DFT results

Calculations on Pb2SeTe (P4/nmm) ((001)-plane biaxial strain: +2.4%) with HISS yield an average volume per atom of 33.2 Å³ per atom.

Calculations on CaMgPb (Pnma) with r2SCAN yield a density ρ of 5.424 g cm⁻³, an average nearest-neighbor distance of 3.058 Å, an a-axis lattice constant of 7.932 Å, a unit-cell edge length b of 4.729 Å, a lattice parameter c of 8.865 Å and a mean distance between the lead site and the 9 closest atoms of 3.187 Å.

Calculations on LaSc3 (Cmmm) with r2SCAN yield a lowest zone-centre optic mode frequency (negative when imaginary) of 66.25 cm^-1.

With PET-OMat-S (machine-learned potential), we obtain for Cu2ZnSiSe2Te2 (C2) an enthalpy of formation of -0.28 eV/atom.

With HSE06, we obtain for TiMoIr3Co3 (P-4m2) a theoretical band gap of 0.00 eV.

With PBEsol, we obtain for ScGa2AlN4 (P2/m) (in the ScIn2AlN4 lattice) an average nearest-neighbor distance of 2.144 Å and a mean distance between the gallium site and the 6 closest atoms of 2.237 Å.

With r2SCAN, we obtain for SrCl4 (P-1) (remark: doubtful) an electron effective mass m* of 1.97 m0.

With r2SCAN+SOC, we obtain for Nb3Ti4Mo (P4/mmm) a near-Fermi-level density of states (DOS, window half-width ≈ 0.2 eV) of 1.728 states/eV per atom.